Computed values

wurtzite cadmium sulphide, point defect Mnᵢ; HSE06 (remark: this charge state isn't settled); r_min(Mn–S), charge state q = +2: 2.47 Å
Ge₄Se₃S in P1̄, point defect Mnᵢ, ordered alloy; DD-RSH-CAM (remark: this charge state isn't settled); r_min(Mn–S), charge state q = +2: 2.40 Å; r_min(Mn–S), charge state q = 0: 2.34 Å